DFT results

With r2SCAN+U, we obtain for Ni₂Ga₂O₅ in C2/m a volume of 9.9 Å³/atom.
Calculations on Ti₁₅MnC₈ in R3m with DFT (PBEsol) (remark: the magnetic order is undecided) yield a largest atomic moment of 1.30 μB, a magnetisation of 0.07 T, a size of the spin polarisation at Fermi level of 38 % and a lead of parallel spins over the best other order of 0.0 meV per magnetic atom.
With r2SCAN meta-GGA, we obtain for NaAgCuAuS₂ in Cc a net magnetic moment of 0.00 μB/atom.
With r2SCAN meta-GGA, we obtain for HfTaN₃ in Ibca a density of 11.01 g/cm³ and a cohesive energy of 7.32 eV/atom.
With r2SCAN meta-GGA, we obtain for CaMnTiN₃ in Cmcm a formation energy of -1.06 eV/atom.
When Mg2P2O7 (P21/c) is measured, the density is 3.06 g/cm³ (monoclinic). With r2SCAN meta-GGA, we obtain for alpha-magnesium pyrophosphate a density of 3.09 g/cm³, an energy above competing phases of -24 meV/atom and a cohesive energy of 5.51 eV/atom.
Calculations on NbRuIn₂Sn₃ in Cm with r2SCAN meta-GGA yield a formation energy of -0.10 eV/atom.
With r2SCAN meta-GGA, we obtain for Sr₃Tm₂Si₅ in P2₁/m a formation energy of -0.62 eV/atom.
Calculations on CoFe2ScIn2AlO10 in R3m with r2SCAN+U yield a density of 5.40 g/cm³ and an energy above competing phases of 37 meV/atom.
Calculations on Ca₂YSe in P4/nmm with r2SCAN meta-GGA yield a calculated band gap of 0.00 eV.
Calculations on MoSbS4 in P-1 with r2SCAN+rVV10 yield a density of 4.26 g/cm³, an energy above competing phases of 42 meV/atom and a cohesive energy of 4.10 eV/atom.
With r2SCAN meta-GGA, we obtain for Zr5Pt3C in P63/mcm a calculated band gap of 0.00 eV.
Calculations on Co₄Sn₅ in P1̄ with r2SCAN meta-GGA yield a calculated band gap of 0.00 eV.
Calculations on Ag3CuF6 in P21/c with r2SCAN meta-GGA yield a net magnetic moment of 0.00 μB/atom.
Calculations on LaMnFeCrN₄ in I4̄ with r2SCAN meta-GGA yield a formation energy of -0.73 eV/atom.
Calculations on Co₂Ni in Pnma with r2SCAN meta-GGA yield a shear modulus of 104 GPa and a Young's modulus of 271 GPa.
Calculations on Na3CoO(CO3)2 in P-1 with r2SCAN+U yield a bulk modulus of 38 GPa.
Calculations on Li12La3As7 in P1 with HSE06 hybrid DFT yield a calculated band gap of 1.10 eV.
Calculations on Mn2FeAs in Pmmm with r2SCAN meta-GGA yield a bulk modulus of 96 GPa.
With a learned potential, on a structure that the potential relaxed and DFT didn't, we obtain for ZrB₃ in C2/m a volume by a learned potential, on a structure that it relaxed and DFT didn't of 9.33 Å³ per atom, a formation energy by a learned potential, on a structure that it relaxed and DFT didn't of -0.693 eV per atom and an energy above rivals by a learned potential, on a structure that it relaxed and DFT didn't of 116 meV per atom.
With HSE06 hybrid DFT, we obtain for RbNbO3 in R-3c a calculated band gap of 5.43 eV.
Calculations on YFeBe in Pnma (no spin) with r2SCAN meta-GGA yield a volume of 15.5 Å³/atom.
Calculations on AuTaWTe₅ in P2₁/m with r2SCAN+rVV10 yield a net magnetic moment of 0.00 μB/atom.
With r2SCAN+rVV10, we obtain for Fr₄RaSr₂CaBi₄ in Pmn2₁ a shear modulus of 10 GPa and a Young's modulus of 25 GPa.